DFT results

compound	space group	case	theory	E_vac − E_CBM [eV]
monoclinic La1 O4 Ta1	#15	(11-1)-oriented surface, terminated by O over La, from the bulk band edges	r2SCAN	0.86
monoclinic Bi3 Sb1 Te6	#11	(10-1)-oriented surface, terminated by Te over Bi, from the bulk band edges	r2SCAN+rVV10	4.48
orthorhombic F2 Ni1 O4	#29	(100)-oriented surface, terminated by O over O and O, from the bulk band edges	r2SCAN+rVV10	4.97
orthorhombic Cd1 Mg2 S3	#43	(010)-oriented surface, terminated by MgCdS2 over S, from the bulk band edges	HSE06	3.52
rhombohedral Ga4 Hg1 P4 Se1	#160	(0001)-oriented surface, terminated by a half layer of Hg over Se, from the bulk band edges	r2SCAN	3.68
monoclinic Cd1 Cu2 Se3 Si1 Te1	#8	(11-1)-oriented surface, terminated by a half layer of Cd over Se, from the bulk band edges	HSE06	4.16
half-Heusler TiIrSb	#216	(100)-oriented surface, terminated by Ir over TiSb, from the bulk band edges	HSE06	3.37
Cd2ZnS3	Imm2	(132) surface, ending in S over Cd2ZnS, from the bulk band edges	r2SCAN	4.41